We ran r2SCAN meta-GGA on Cl in place of Ti at the coincidence-lattice heterointerface of C54 TiSi2(001) and N-terminated TiN(111) (most stable site, one solute atom per 1.38 nm², matched at 7:19 surface cells, rotated by 4.2°, TiN strained by -3.1% and -3.6%, with a the shortest axis and c the longest) (remark: an idealized interface, with no sites tried inside the TiN) and found that its shortest Cl-Si distance from the solute is 2.16 Å, its shortest Cl-N distance from the solute is 2.84 Å, its Bader charge of the Cl solute is -0.86 e and its Voronoi volume of the Cl solute is 17.5 Å³.